β-NaFeO2-type MgSiN₂ by PBEsol => lowest ω_opt(Γ) (< 0 if imaginary) 212.1 1/cm, orientationally averaged electronic relative permittivity εr,∞ 4.422
H₂FeO₂, two-dimensional structure, under an in-plane biaxial strain of -0.5% by MACE-MPA-0 (machine-learned potential) => lowest ω_opt(Γ) (< 0 if imaginary) 188.0 1/cm
CuGaI4 (space group P2/m) by PET-OMAD-S+D3(BJ) (machine-learned potential) => lowest ω_opt(Γ) (< 0 if imaginary) 40.48 1/cm
Mg₃Bi₂ (space group P3̄m1), in the Mg₃Sb₂ lattice by PBEsol => lowest ω_opt(Γ) (< 0 if imaginary) 61.13 1/cm
ordered Ge₀.₂₅Si₀.₇₅ (space group P3m1), under 1 GPa pressure by GFN1-xTB (tight binding) => lowest ω_opt(Γ) (< 0 if imaginary) 74.35 1/cm
Ba4Zr3SnO12 (space group P4/mmm), +1% biaxial strain in the (001) plane by r2SCAN => lowest ω_opt(Γ) (< 0 if imaginary) 60.01 1/cm
RuPt (space group P4/mmm), under biaxial strain of -0.8% in the (001) plane by WC => lowest ω_opt(Γ) (< 0 if imaginary) 159.1 1/cm
Cd₃GaN (space group Pm3̄m), in the Zn₃GaN lattice by PET-OMAD-S (machine-learned potential) => lowest ω_opt(Γ) (< 0 if imaginary) -36.16 1/cm